Computed values

Ca4CoCuAg2N2 (space group I4/mmm) by vdW-DF-cx -> calculated electronic band gap 0.00 eV
V2FeW (space group P4/mmm) by SCAN -> calculated electronic band gap 0.00 eV